Calculated properties

r²SCAN molecular dynamics gives a recoiling Te atom in Sb2Te3 (tetradymite structure, bonded to 3 Sb, 140-atom cell at 0 K, at r2SCAN+rVV10's lattice, kicked about 3° off [11-20], 42° from pointing at a bonded neighbour, on a line that passes 0.2 Å from the Te atom 4.3 Å ahead, one trajectory after a recoil of 8.29 eV) a number of antimony vacancies remaining of 0.00, a number of tellurium vacancies remaining of 0.00, a final count of defect atoms (interstitials + shifted atoms + antisites) of 1, a like-atom replacement count of 0.00 and a final PKA displacement of 1.4 Å.